Task: estimate the optB88-vdW result for HgZn2SeTe2 (C222).
Answer: DOS within ~0.2 eV of EF 0.027 states/eV per atom

Task: estimate the HSE06 result for tetragonal NbRh (P4/mmm).
Answer: DOS within ~0.2 eV of EF 0.586 states/eV per atom and average vF 8.440 10⁵ m/s

Task: estimate the PBEsol result for monoclinic NaLiRu2Se6 (C2).
Answer: DOS within ~0.2 eV of EF 0.304 states/eV per atom

Q: What does r²SCAN+SOC give for Ti3Mo5 (P4/mmm)?
A: The DOS within ~0.2 eV of EF is 1.053 states/eV per atom.